NbS (No. 187), (0001)-oriented surface by r2SCAN+rVV10 → surface formation energy 1.36 J/m^2
CuAu-I In0.5Al0.5As by HSE06 → calculated direct gap Eg^dir 1.53 eV